Computed values

compound  space group  functional  bulk modulus [GPa]
orthorhombic MgTiZnIn  Pmmm  r²SCAN  80